- Ga$_4$Co$_2$Zr$_3$ (P-6), point defect Co$_{\mathrm{Ga}}^{0}$ (9-fold site), 27-atom cell, from the pure elements: MACE-MPA-0 (machine-learned potential) formation enthalpy 0.43 eV
- (010)-oriented Ga$_2$Zn$_3$Ag$_3$ surface (C2/m), 8.5 Å film: r2SCAN meta-GGA mean distance to the closest neighbouring atom 2.604 angstrom, slab thickness d between the centres of the outermost atoms 7.057 angstrom, shortest nearest-neighbor distance 2.521 angstrom
- pseudobrookite magnesium dititanate, point defect Cd$_{\mathrm{Ti}}$, 1 in 12: r²SCAN+rVV10 theoretical largest spacing between adjacent energy levels near the Fermi level 1.999 eV, theoretical E$_{gap}$ (HOMO-LUMO) 0.348 eV [observed: undoped MgTi2O5 (Cmcm): band gap 3.6 eV (298 K)]
- orthorhombic magnesium germanium nitride, point defect Ru$_{\mathrm{Ge}}$, 1 in 8: optB88-vdW (remark: doubtful: it includes the strain energy of another functional's geometry) ΔE$_{sub}$ 3.15 eV
- Ni$_2$Fe$_7$, (0001) slab, about 7 Å thick ({111} on the underlying cubic axes), with Ru for the outermost Fe: DFT (PBEsol) WF 4.31 eV
- Al$_8$LaMg$_3$ (P3m1): PET-OMat-S (machine-learned potential) single-crystal elastic constant C44 25.04 GPa, ν$_H$ 0.345
- Ca$_6$O$_5$F (C2/m): r²SCAN+D3(BJ) E$_{form}$ -3.18 eV/atom
- BeZn2S3 (Imm2), (010) surface, 21.9 Å film: DFT (PBEsol) electron affinity 3.18 eV
- (100)-oriented BaLi$_2$SiTe$_4$ surface (I-42m), 15.0 Å film: HSEsol electron affinity 4.18 eV
- B2 AlIr (Pm-3m), point defect Rh$_{\mathrm{Ir}}$, 1 in 16: HSE06 hybrid DFT ΔE$_{sub}$ -0.38 eV
- Sr2Ni3 (P-3m1): DFT (PBEsol) (remark: without LO-TO splitting) highest optical phonon frequency at Γ 274 cm-1
- TaTi$_3$C$_2$ (R-3m), point defect V$_{\mathrm{Ti}}^{0}$, 24-atom cell, from the pure elements: PET-OMat-S (machine-learned potential) formation enthalpy 4.24 eV
- SrLa2Sn2 (P4/mbm), (100) surface, 4.5 Å film: HISS (remark: doubtful: it includes the strain energy of another functional's geometry) surface energy 0.89 J/m²
- calcium pyrotantalate (C2/m), point defect Nb$_{\mathrm{Ta}}$, 1 in 6: HSE06 hybrid DFT (remark: doubtful) ΔE$_{sub}$ 0.51 eV
- InPt$_6$Pd$_2$ (Imm2): r2SCAN meta-GGA bulk modulus B 230 GPa
- CaHCl$_2$ (P-1), point defect Te$_{\mathrm{Cl}}$ (site 1 of 2), 1 in 20: DFT-LDA total magnetization of the cell 1 Bohr magnetons, maximum site-projected spin moment 0.836 Bohr magnetons
- ReMoS$_4$ (C2/m), ultrathin sheet, 1 layer: DFT-LDA (remark: doubtful: it includes the strain energy of another functional's geometry) E$_{form}$ -0.78 eV/atom
- Al$_2$PdPt$_8$ (C2/m): vdW-DF3-opt2 (remark: doubtful: it includes the strain energy of another functional's geometry) E$_{form}$ -0.47 eV/atom
- (010)-oriented Bi$_2$AgO$_3$F surface (P2$_1$/m), 8.9 Å film: HSE06 hybrid DFT electron affinity 2.73 eV
- AlZn$_7$Ba$_2$ (P-4m2): r2SCAN meta-GGA E$_{form}$ -0.20 eV/atom
- La2NiN2 (Fmmm): rSCAN electronic DOS in a window of about ±0.4 eV centered on the Fermi energy 0.403 states/eV per atom
- Fe$_4$YSi$_2$ (P4$_2$/mnm): r2SCAN meta-GGA (remark: doubtful: it relaxed to a cell whose proportions differ from the given one's by over 8%) volume 14.4 Å3/atom
- Ti$_2$PbCaO$_6$ (P4mm), point defect Ca$_{\mathrm{Ti}}^{0}$ (site 2 of 2), 40-atom cell, from the pure elements: PET-OMat-S (machine-learned potential) (remark: doubtful: it relaxed to a cell whose proportions differ from the given one's by over 8%) formation enthalpy 5.40 eV
- Ga$_4$V$_8$B$_3$C (R3m): r2SCAN meta-GGA electronic DOS in a window of about ±0.4 eV centered on the Fermi energy 0.475 states/eV per atom, ΔH$_{mix}$ relative to V$_2$GaC (R3m) and V$_2$GaB (R3m) -8.345 meV/atom
- Co$_6$Ni$_5$ (C2/m): DFT (PBEsol) volume 10.4 Å3/atom
- TiTa2NbC3 (R3m), neutral C vacancy (next to 3 Nb and 3 Ta), 28-atom cell, from the pure elements: r2SCAN meta-GGA formation enthalpy 2.00 eV
- Bi$_3$Mg$_4$Rb (P4/mmm), point defect Na$_{\mathrm{Rb}}$, 1 in 4: DD-r²SCANH theoretical largest spacing between adjacent energy levels near the Fermi level 1.038 eV, theoretical E$_{gap}$ (HOMO-LUMO) 1.038 eV
- (11-20)-oriented Cu$_2$YLaSi$_2$ surface (P-3m1), 8.3 Å film: AM05 (remark: doubtful: it includes the strain energy of another functional's geometry) surface energy 1.60 J/m²
- Rh$_2$MnSc (P4/mmm), point defect Ag$_{\mathrm{Rh}}$, 1 in 16: SevenNet-0 (machine-learned potential) ΔE$_{sub}$ 1.16 eV
- RhIr$_2$Fe (Pmm2): LDA+SOC (remark: not the ground state) electronic DOS in a window of about ±0.2 eV centered on the Fermi energy 1.187 states/eV per atom, maximum site-projected spin moment 1.903 Bohr magnetons, maximum absolute m$_{orb}$ over all atomic sites 0.094 Bohr magnetons
- TaSi7C8 (Cm), neutral Si-on-C antisite (site 2 of 8), 32-atom cell: vdW-DF-cx electronic DOS in a window of about ±0.4 eV centered on the Fermi energy 0.118 states/eV per atom
- Ni$_4$Ti$_3$ (R-3), point defect Be$_{\mathrm{Ni}}$ (14-fold site), 1 in 16: DFT (PBEsol) ΔE$_{sub}$ 0.52 eV